DFT results

Formula & Case & Theory & Remark & Energy of the segregated solute minus that of the solute on a substitutional site in bulk Cu [eV] \\
\hline
Au segregated at the Σ5 (210)[001] symmetric tilt grain boundary in fcc Cu & substitutional at the most compressed Cu site, one solute per 0.86 nm² & r²SCAN & this method missed its lab check & 0.00 \\